Within HSE, an As vacancy near the interface of pseudomorphic In0.5Ga0.5As on InP(001) (3.7 Å into the In0.5Ga0.5As from interface 1, at a site bonded to 2 Ga + 2 In) (remark: one site in one model) is found to have a total spin magnetization in charge state -1 of 0.00 Bohr magnetons and a shortest distance between neighbouring atoms across the vacancy, Ga-In, charge state -1 of 2.84 Å. F on O's site next to Hf on Si's site in alpha-quartz SiO2 in P3221 (charge 0, spin 1/2, about C1 symmetry) was studied in PBEsol on HSE06 geometries (remark: this charge is never the stable one), where its sum of F atomic spin populations equals 0.13 electrons, its sum of Hf atomic spin populations equals 0.15 electrons, its sum of O atomic spin populations equals 0.26 electrons and its sum of Si atomic spin populations equals 0.46 electrons.